Simulation summary

hybrid DFT (HSE06) gives an O vacancy near the interface of HfO2 on GaAs(110) (0.0 Å into the GaAs from interface 1, the upper (110) face of GaAs against HfO2, at a site bonded to 1 Ga + 1 Hf) (remark: one site in one model; one charge is only metastable; this method missed its lab check; includes rebonding) a Franck–Condon (vertical) charge transition level, +1 → 0, above the GaAs valence band edge of 0.52 eV, a lattice relaxation energy following the vertical +1 → 0 transition of 0.65 eV and a configuration coordinate displacement ΔQ for the +1/0 transition of 4.8 amu^½ Å.